r²SCAN+rVV10 gives the reaction SiH2(NEt2)2 → SiH2(NEt2)* + NEt2* (dissociative adsorption) on bare Ge(100), with buckled dimers (p(2×2)) (1.28 nm² slab cell) a ZPE shift of the initial-state adsorption energy (before reaction) of 0.02 eV and a change in zero-point energy from the separated reactants to the product of -0.02 eV.
r²SCAN+rVV10 gives the reaction O-H* + Sn(iPr)(NMe2)3 → O-Sn(iPr)(NMe2)2* + HNMe2 (first ligand exchange) on α-cristobalite SiO2(101) surface with 4.9 single silanol groups/nm² (periodic cell with a 1.63 nm² cross section) a ZPE(adsorbed pre-reaction complex) − ZPE(separated reactants) of 0.05 eV.
r²SCAN+rVV10 gives the reaction MoF6 → MoF5* + F* (dissociative adsorption) on Cu(111) clean surface (0.88 nm² slab cell) a ZPE shift of the initial-state adsorption energy (before reaction) of -0.03 eV.